Relaxed structures from a DFT study of the reaction HI* → H* + I* on Ir(111) precovered with 7.8 CO per nm²

They can include metastable forms and reference structures, such as a clean host or a free molecule. Learned potentials proposed many of the starting structures, and made any amorphous part.

A slab (C8Ir96O8), relaxed in rev-vdW-DF2 with the first 64 atoms held:
112
Lattice="10.9144 0 0 -5.4572 9.4522 0 0 0 27.5" pbc="T T F"
Ir 1.364 0.788 6
Ir 4.093 0.788 6
Ir 6.822 0.788 6
Ir 9.55 0.788 6
Ir 0 3.151 6
Ir 2.729 3.151 6
Ir 5.457 3.151 6
Ir 8.186 3.151 6
Ir -1.364 5.514 6
Ir 1.364 5.514 6
Ir 4.093 5.514 6
Ir 6.822 5.514 6
Ir -2.729 7.877 6
Ir 0 7.877 6
Ir 2.729 7.877 6
Ir 5.457 7.877 6
Ir 0 0 8.228
Ir 2.729 0 8.228
Ir 5.457 0 8.228
Ir 8.186 0 8.228
Ir -1.364 2.363 8.228
Ir 1.364 2.363 8.228
Ir 4.093 2.363 8.228
Ir 6.822 2.363 8.228
Ir -2.729 4.726 8.228
Ir 0 4.726 8.228
Ir 2.729 4.726 8.228
Ir 5.457 4.726 8.228
Ir -4.093 7.089 8.228
Ir -1.364 7.089 8.228
Ir 1.364 7.089 8.228
Ir 4.093 7.089 8.228
Ir 0 1.575 10.456
Ir 2.729 1.575 10.456
Ir 5.457 1.575 10.456
Ir 8.186 1.575 10.456
Ir -1.364 3.938 10.456
Ir 1.364 3.938 10.456
Ir 4.093 3.938 10.456
Ir 6.822 3.938 10.456
Ir -2.729 6.301 10.456
Ir 0 6.301 10.456
Ir 2.729 6.301 10.456
Ir 5.457 6.301 10.456
Ir -4.093 8.665 10.456
Ir -1.364 8.665 10.456
Ir 1.364 8.665 10.456
Ir 4.093 8.665 10.456
Ir 1.364 0.788 12.684
Ir 4.093 0.788 12.684
Ir 6.822 0.788 12.684
Ir 9.55 0.788 12.684
Ir 0 3.151 12.684
Ir 2.729 3.151 12.684
Ir 5.457 3.151 12.684
Ir 8.186 3.151 12.684
Ir -1.364 5.514 12.684
Ir 1.364 5.514 12.684
Ir 4.093 5.514 12.684
Ir 6.822 5.514 12.684
Ir -2.729 7.877 12.684
Ir 0 7.877 12.684
Ir 2.729 7.877 12.684
Ir 5.457 7.877 12.684
Ir 2.738 0.008 14.886
Ir 10.902 0.001 14.886
Ir -1.356 2.349 14.891
Ir 6.824 2.344 14.886
Ir 1.386 2.365 14.913
Ir 4.085 2.364 14.913
Ir -2.715 4.715 14.868
Ir 0.028 4.732 14.907
Ir 5.434 4.718 14.89
Ir -1.337 7.089 14.88
Ir 4.071 7.09 14.914
Ir 6.81 7.086 14.877
Ir 0.018 9.448 14.886
Ir 2.727 4.714 14.961
Ir 1.373 7.082 14.957
Ir 2.736 9.444 14.958
Ir 0.014 1.563 17.036
Ir 5.474 1.569 17.041
Ir -1.382 3.948 17.027
Ir 6.856 3.963 17.032
Ir -2.748 6.295 17.036
Ir 5.514 6.293 17.044
Ir -4.062 8.63 17.036
Ir -1.374 8.649 17.03
Ir 2.759 6.294 17.242
Ir 2.745 1.508 17.282
Ir 8.204 1.634 17.305
Ir 1.339 3.898 17.278
Ir 4.166 3.919 17.288
Ir -0.062 6.301 17.292
Ir 1.34 8.696 17.276
Ir 4.17 8.669 17.293
C 2.802 1.154 19.098
C 8.266 1.985 19.119
C 1.14 3.694 19.105
C 4.489 3.802 19.106
C -0.416 6.291 19.108
C 2.791 6.282 19.093
C 4.484 8.761 19.112
C 1.166 8.881 19.109
O 2.847 0.91 20.227
O 1.017 3.552 20.246
O 4.699 3.712 20.239
O -0.649 6.292 20.24
O 2.798 6.271 20.248
O 4.689 8.845 20.247
O 8.316 2.219 20.25
O 1.06 9.01 20.253
